First-principles data

crystal  symmetry  case  theory  remark  result
m-HfO2  -  W-vacancy pair (W_Hf–V_O), charge 0, spin 1, on the O site with 4 Hf at a mean 2.20 Å, about C1 symmetry, nucleus: O with 1 W at 2.16 Å and 3 Hf at 2.17 to 2.20 Å, 2.16 Å from the atom with the most spin  r²SCAN on HSE06 geometries  -  electric quadrupole interaction constant eQV_zz/h of O-17 -1.86 MHz; Voronoi atomic spin population ρ 0.063 electrons
theta-Al2O3  -  Ga-H pair (Ga_Al–H_i), charge 0, spin 1/2, on the Al site with 4 O at a mean 1.77 Å, about C1 symmetry, nucleus: O with 1 H at 1.49 Å and 3 Al at 1.79 to 1.93 Å, 1.49 Å from the atom with the most spin  r²SCAN on HSE06 geometries  this charge is never the stable one  electric quadrupole interaction constant eQV_zz/h of O-17 0.63 MHz; Voronoi atomic spin population ρ 0.196 electrons
HfZrO4  Pc  N on O's site next to W on Hf's site, polar orthorhombic phase, Hf and Zr in alternate (001) planes, charge 0, spin 1/2, on the O site with 2 Hf and 1 Zr at a mean 2.11 Å, about C1 symmetry, nucleus: O with 1 Hf at 2.02 Å and 2 Zr at 2.03 to 2.14 Å, 2.77 Å from the atom with the most spin  DD-PBE0 on HSE06 geometries  the sign means little, as η is near 1  electric quadrupole interaction constant eQV_zz/h of O-17 -0.75 MHz